First-principles data

compound; symmetry; system; method; lattice constant a [Å]; lattice constant c [Å]; density [g/cm³]; mean distance to the nearest neighbour [Å]; shortest distance from Zn to its first shell of neighbours [Å]; longest distance from Zn to its first shell of neighbours [Å]
rhombohedral Mg3ZnO4; R-3m, rhombohedral; -2.25% biaxial strain in the (10-10) plane; DFT-PBEsol; 3.005; 28.58; 4.591; 2.071; 2.094; 2.153